Calculated properties

At the HSE06 hybrid DFT level, ScGeNO2 (space group Imma) (remark: doubtful: it includes the strain energy of another functional's geometry) shows an E_form of -1.8 eV atom⁻¹. At the GFN1-xTB (tight binding) level, B3N2As (space group P3m1) shows an atomic volume of 8 Å3/atom. At the r2SCAN meta-GGA level, UAgSb2 (space group P4/nmm) shows an E_form of -0.5 eV atom⁻¹. According to DFT (PBEsol), RbIF (space group I4/mmm) (remark: doubtful: two programs disagree under PBEsol) has a Poisson's ratio from the Hill-averaged bulk and shear moduli of 0.367. According to PET-MAD-S 1.6 (machine-learned potential), CuPN2 (space group I-42d) (-1.2% biaxial strain in the (001) plane) has an atomic volume of 9 Å3/atom. According to DFT (PBEsol), Pb2CrWO6 (space group Fm-3m) (-1.6% uniaxial strain along [110]) has a density of states within about 0.2 eV of the Fermi energy of 0.196 states/eV per atom, a spin polarization near E_F of -93.59 %, a largest atomic spin magnetic moment of 2.292 μB, a strain energy of 1.844 meV per atom and a longitudinal stress in uniaxial tension (+) or compression (−) of -3.001 GPa. At the GW (G0W0 from PBEsol) level, delta-VN (at 12 GPa) shows a calculated band gap E_g of 0.0 eV. In experiments on VN (NaCl type, Fm-3m) at ambient pressure, the band gap is 0 eV (a metal, no gap). According to DFT-LDA, HgInTeI (space group P3m1) (+0.8% biaxial strain in the (0001) plane) has an atomic volume of 35 Å3/atom.